tetragonal Ca2Au4InAl3 (space group P-4m2, No. 115) | DFT-r2SCAN | electronic density of states at the Fermi level N(EF): 0.38 per eV per atom
tetragonal CaY2Cu2 (space group P4/mbm, No. 127) | DFT-r2SCAN | electronic density of states at the Fermi level N(EF): 1.11 per eV per atom
MnPt6In (space group Fm-3m) | DFT-r2SCAN | electronic density of states at the Fermi level N(EF): 0.93 per eV per atom
tetragonal Ca2Ir3PdGa4 (space group P-4m2, No. 115) | DFT-r2SCAN | electronic density of states at the Fermi level N(EF): 0.35 per eV per atom
K3ScZr2S6 (space group C2/m) | DFT-r2SCAN | electronic density of states at the Fermi level N(EF): 0.41 per eV per atom
orthorhombic HfZr3Ge2 (space group Fmm2, No. 42) | DFT-r2SCAN | electronic density of states at the Fermi level N(EF): 0.46 per eV per atom
tetragonal NbRu2Cu (space group P4/mmm, No. 123) | DFT-r2SCAN | electronic density of states at the Fermi level N(EF): 0.86 per eV per atom
Zr4AlSn (space group I422) | DFT-r2SCAN | electronic density of states at the Fermi level N(EF): 0.78 per eV per atom